First-principles data

crystal & symmetry & system & functional & substitution energy E$_{sub}$ [eV] \\
\hline
Zr$_5$Te$_6$ & P$\bar{3}$m1 & Lu$_{Zr}$ center (site 1 of 4), 1 of 15 replaced & PET-OMat-S (machine-learned potential) & -0.2 \\